{"compound": "InB3N4", "space_group": "Cm", "system": "biaxial ε∥ = -0.5%, (001) plane", "method": "evGW@r²SCAN", "computed electronic band gap [eV]": 1.81}
{"compound": "HfRhCo4", "space_group": "F-43m", "system": "constrained to the NbRhCo4 lattice", "method": "OFR2", "magnetization M [μB per atom]": 1.06}